DFT results

## amorphous SiOCN with 11 at.% H (Si40O40N18C10H14 model), one H2O molecule, migration saddle point at a single cell's bottleneck, within a ring of 8 Si, 1 C, 2 N and 5 O, nearest atom of the unperturbed glass 2.09 Å from the center, H–O the shortest contact at 1.72 Å
r2SCAN+rVV10 results
remark: the glass is a bond-switching model; for the intact gas, which may also react with the glass
harmonic vibrational frequency of the guest's highest mode with the glass atoms frozen: 3760 cm-1
2nd highest harmonic frequency of the guest (host atoms fixed): 3670 cm-1
ω_harm of the guest (3rd highest mode, fixed host): 1610 cm-1
4th highest harmonic frequency of the guest (host atoms fixed): 530 cm-1
5th highest harmonic frequency of the guest (host atoms fixed): 500 cm-1
6th highest harmonic frequency of the guest (host atoms fixed): 380 cm-1

## 4H-SiC [P63mc], Mn on Si's site, 4H polytype, quasi-cubic (k) Si site, charge +1, 2 unpaired electrons
HSE06 (partly with r2SCAN force constants) + T-matrix results
remark: not checked against measurements; the defect's scattering is probably a little low; a weak resonance can come from the cell's size; leaves out scattering by the defect's spin or reorientation; from a small supercell, whose images affect the defect strongly
ν_res for phonon scattering: 6.2 THz

## *SiH2 → *SiH + *H over W(110)
r2SCAN+rVV10//rev-vdW-DF2 results
remark: not checked against measurements
reaction energy at infinite separation of the adsorbed species: -0.52 eV

## bcc-Mo(110)/TaN/bcc-Mo(110) with a roughly 10 Å melt-quenched TaN layer, 3-sample average of small cells, stacking order bottom to top, parallel close-packed rows
r2SCAN results
remark: this method missed its lab check; a learned potential made the glass; it has moments that may be an artifact
rigid work of separation at the weakest rigid cut: 4.95 J m-2
work of separation after relaxation at the weakest rigid cleavage plane: 3.76 J m-2

## Σ5 (310)[001] symmetric tilt grain boundary in CsCl-type RhAl
PBEsol results
remark: not checked against measurements
GB energy: 1.473 J m-2

## wurtzite AlN with Zn on 8.33% of the cation sites and Si on 8.33% of the cation sites, (0001) film at 0% biaxial strain, one quasi-random Al40Zn4Si4N48 cell
PBEsol results
remark: the same calculation in r2SCAN+rVV10 missed its lab check
ε∞,⊥: 4.70
electronic dielectric constant along [0001]: 4.96

## H loss from cyclic CH2CH2CH2CH2CHCH* to cyclic CH2CH2CH2CHCHCH* and adsorbed H on Al-terminated Al3Ti(110)
rev-vdW-DF2 results
breaking C-H bond distance at the TS: 1.52 Å
ν‡ (magnitude of the imaginary frequency, fixed slab): 1121 cm-1
transition-state net Bader charge of the adsorbate: -0.94 e
zero-point energy correction to the forward activation energy: -0.19 eV

## gaseous V(NtBu)I3
PBE0-D3(BJ) results
molecular dipole moment: 3.76 D
orbital energy of the HOMO: -7.32 eV
calculated E_gap (HOMO-LUMO): 3.90 eV
ZPVE: 339.7 kJ mol⁻¹
S° at T = 298 K: 509 J/(mol K)
wavenumber of the strongest IR-active mode in the harmonic approximation: 1315 cm-1

## amorphous InGaZnO4 (cooled at 270 K/ps), O atom (bonded to 2 In, 1 Ga and 1 Zn; 3.50 Å from the defect) at an O vacancy (charge +2; the missing O was bonded to 3 In and 1 Zn; nearest metals In at 1.8 Å, Zn at 2.2 Å, In at 2.4 Å, In at 2.6 Å and Zn at 3.3 Å)
r2SCAN results
remark: not checked against measurements; a learned potential made the glass; includes a lasting rearrangement of the glass; without the cell's charged background, about 0.2 eV higher per unit of positive charge; with the core hole its sign may differ
initial-state O 1s core-level shift (CLS) from the mean O binding energy in the defect-free film: 0.47 eV
initial-state oxygen 1s core-electron binding energy minus that of the same atom without the defect: -0.16 eV

## distorted form of the adsorbate-free c-TaN(100) surface, surface N atom (bonded to 4 Ta, and to B of the adsorbate; 0.2 Å above the adsorbate-free surface's top heavy atom) beside reacted B2H6 (rearranged), coverage 0.65 × 10¹⁴ cm⁻²
r2SCAN on r2SCAN+rVV10 geometries results
remark: the thin slab distorts; the surface is metastable, as it has a lower form; other products may be lower
Bader atomic charge q(N) in the electronic ground state: -1.84 e
N Bader charge (core-hole state, incl. hole charge): -1.53 e

## AlN, Pb_Al, defect charge of -1
HSE06 results
distance between Pb and its 3 nearest N neighbours: 2.24 Å
radial force constant kr between Pb and each of its 3 nearest N neighbours: 9.0 eV/Å²
interatomic distance r(Pb–N) to the 4th closest N atom: 2.58 Å
k_stretch(Pb–N) for the 4th nearest N: 2.4 eV/Å²

## h-BN, V_B, expt. lattice, Q = -3
r2SCAN results
mean Bader charge per atom for 2 B atoms lying 2.9 Å from the defect center: 2.24 e
atoms-in-molecules (AIM) charge of one nitrogen atom 2.9 Å from the defect's center: -2.20 e
atoms-in-molecules (AIM) charge of one boron atom 3.4 Å from the defect's center: 2.19 e
mean Bader charge per atom for 3 N atoms lying 3.9 Å from the defect center: -2.20 e

## NiAl [Pm-3m], P trapped at a vacancy of Ni
PBEsol on rescaled r2SCAN geometries results
remark: not checked against measurements
log₁₀(N_vac/N_host) for a trapped P fraction of 0.5 at T = 100 °C: -40.8
log₁₀(N_vac/N_host) for a trapped P fraction of 0.5 at T = 400 °C: -22.4
log₁₀(N_vac/N_host) for a trapped P fraction of 0.5 at T = 800 °C: -13.9

## the reaction SiHI2* → SiHI* + I* on Co/Si-terminated CoSi(100)
r2SCAN+rVV10//rev-vdW-DF2 results
remark: the same calculation in rev-vdW-DF2 missed its lab check; the slab's lower magnetic state isn't used
activation barrier relative to the adsorbed reactant: 0.20 eV

## Sc/Nb co-doped orthorhombic Pbcn Hf0.5Zr0.5O2 with 12.5% Sc and 12.5% Nb on the cation sites, stress-free, Hf12Zr12Sc4Nb4O64 SQS supercell, one configuration
r2SCAN+rVV10 results
Nb effective coordination number: 5.5
mean interatomic distance from Nb to its bonded neighbors: 1.978 Å
O effective coordination number: 2.8
mean interatomic distance from O to its bonded neighbors: 2.070 Å

## adsorbate-free monoclinic HfO2(001) surface, ordered monolayer of the thiol C12H10S (R-SH → RS* + H*, R = biphenyl-4-yl, H* on a surface anion), coverage 3.79 molecules nm⁻², 2 per surface cell
r2SCAN+rVV10 on rev-vdW-DF2 geometries results
remark: this kind of calculation missed its lab check; such changes were mostly too negative
coating-induced work function change Δφ from the vacuum level shift under flat-band conditions: -1.26 eV

## one Ti atom on free-standing monolayer 1H-MoS2 with two S vacancies, one in each face and as close as they can be, at 6% biaxial tension, at the transition state for passing through
r2SCAN+rVV10 results
remark: the saddle is unconfirmed
out-of-plane distance from the center plane of the sheet: 0.00 Å
q_Bader(Ti): 0.95 e
site-projected moment of Ti (Hirshfeld scheme): 0.01 μ_B
total magnetic moment: 2 μ_B
r_min(Ti–Mo): 2.27 Å
r_min(Ti–S): 2.83 Å

## SiH3(NMe2) adsorbed on fluorinated monoclinic ZrO2(-111), with 18.0 F per nm², non-dissociative adsorption, θ = 0.75 nm⁻²
HSE06-D3//r2SCAN+rVV10 results
remark: not checked against measurements; the surface is metastable, as it has a lower form; a bond of the surface opens
ΔE_ads (negative means binding): -0.78 eV

## 2H-WS2 (P63/mmc) with Ta on 3.12% of the W sites (5.7×10²⁰ cm⁻³), bulk layered crystal, periodic array of neutral dopants, at the undoped r2SCAN+rVV10 lattice, no spin-orbit coupling
r2SCAN on r2SCAN+rVV10 geometries results
remark: not checked against measurements
root-mean-square matrix element for hole scattering by dopants, multiplied by the cell volume, at wavevector transfer 0.57 Å⁻¹ and 0.52 eV from the band edge: 94 eV Å³

## wurtzite GaN co-doped with Zn (16.7% of cation sites) and Zr (16.7% of cation sites), stress-free, Ga32Zn8Zr8N48 SQS supercell, one configuration
r2SCAN+rVV10 results
average Bader charge of Ga: 1.65 e
average Bader charge of Zn: 1.10 e
average Bader charge of Zr: 2.30 e
average Bader charge of N: -1.67 e

## subsurface fluorine occupying an interstitial position in Si-terminated tetragonal MoSi2(112), fluorine overlayer of 4.8 atoms/nm² (4 per cell), most loosely bound atom at its most stable interstitial site 2.15–4.3 Å deep, others left adsorbed
rev-vdW-DF2 results
remark: metastable, as a structure with a displaced host atom lies lower
height h of F above the top atoms of the bare surface: -5.00 Å
nearest-neighbor F–Si distance: 1.81 Å
nearest-neighbor F–Mo distance: 2.14 Å
distance between F and its nearest F neighbour in the adsorbed layer: 7.15 Å
q_Bader(F): -0.92 e

## H⁺ dissociation from aqueous [WO2Cl(OH)2(H2O)]⁻ to form [WO2Cl(OH)3]²⁻
ωB97M-V/C-PCM//B3LYP-D4 with no outer waters and a literature proton hydration energy results
remark: the same calculation in ωB97M-V/SMD missed its lab check
−log₁₀ Ka (T = 25 °C): 10.4

## rutile MgF2 [P42/mnm], C on F's site
r2SCAN with HSE06 band edges results
remark: the host's gap may be too narrow
trap level Et − Ev (-/2-): 9.15 eV
trap depth Ec − Et (-/2-): 0.31 eV

## regular Si-Si bond with added 2 F near the interface of SiO2 on Si(001), at a depth of 0.2 Å in amorphous SiO2 from interface 2
r2SCAN results
remark: one site in one model; not checked against measurements
E_bind(2 F) referenced to free atoms, positive for binding, q = 0 for both initial and final states: 9.40 eV
binding energy (positive if bound) relative to 2 free F atoms (Fermi level at the VBM of Si): 9.40 eV
binding energy (positive if bound) relative to 2 free F atoms (Fermi level at mid-gap of Si): 9.40 eV
binding energy (positive if bound) relative to 2 free F atoms (Fermi level at the CBM of Si): 9.40 eV